Calculated properties

Formula; Symmetry; System; Theory; Remark; Result
BaSiP2O8; C2/m; phosphorus-site antimony, substitution level 1/8; DFT (r2SCAN); doubtful: the cell isn't fully relaxed; substitution energy E_sub 5.71 eV
Rb2AgCrCl6; P1; -; hybrid DFT (HSE06); -; "total spin moment ms of the cell 9 μ_B; largest on-site spin moment 2.903 μ_B"